At the r2SCAN level, Zn substituting for In (Zn_In) (next to 4 In, 4 Mg and 4 Y) in Mg2YIn3 in No. 12 (1 in 18) shows a substitution energy of 0.52 eV.

According to HSE06, Li substituting for Ag (Li_Ag) in CaAg2In5 in No. 71 (1 in 6) has a density of states within about 0.4 eV of the Fermi level of 0.277 states/eV per atom.

At the PBEsol level, Mg2ZrTiNi4Bi4 in No. 82 shows an energy of mixing from MgZrNi2Bi2 and MgTiNi2Bi2 in the I-42d structure of 3.176 meV/atom.

At the rVV10 level, a neutral vacancy on the At sublattice (V_At) (2-fold site) in HfAt4 in No. 2 (30-atom cell, Hf-rich) shows a formation energy of 1.74 eV.

At the LDA level, the (100) face of In4GaAs5 in No. 119 (8.5 Å film) (remark: doubtful: it includes the strain energy of another functional's geometry) shows a surface energy of 0.68 J/m2.

At the LDA level, Bi5SbTe8S in No. 8 (remark: doubtful: it includes the strain energy of another functional's geometry) shows an energy of mixing from Bi5SbTe9 and Bi5SbS9 in the Cm structure of 12.57 meV/atom.

According to MACE-MPA-0 (machine-learned potential), the (001) face of Pb2O3 in No. 14 (14.4 Å film) has a surface energy of 0.62 J/m2.

According to rVV10, a sheet of Ca2HgI4 in R-3m (1 layer) has a computed smallest direct gap of 3.258 eV.

According to LDA, Ti2V2C3 in No. 12 (remark: doubtful: it includes the strain energy of another functional's geometry) has a formation energy of -0.79 eV/atom.

At the PBEsol level, a neutral vacancy on the Se sublattice (V_Se) (site 1 of 2) in In4SbSe3 in No. 139 (32-atom cell) shows a density of states within about 0.4 eV of the Fermi level of 0.309 states/eV per atom.

At the r²SCAN+rVV10 level, Ir substituting for Co (Ir_Co) in TiCoPdGa in No. 216 (1 in 8) shows a density of states within about 0.4 eV of the Fermi level of 0.432 states/eV per atom, a spin polarisation near the Fermi level of 8.36 %, a net spin moment of the cell of 13.07 μB and a largest spin moment on one atom of 1.685 μB.

At the r2SCAN level, a neutral vacancy on the Te sublattice (V_Te) (site 5 of 8) in CdZnTe2 in No. 160 (48-atom cell, from the pure elements) (remark: doubtful: it includes the strain energy of another functional's geometry) shows a formation energy of 2.30 eV.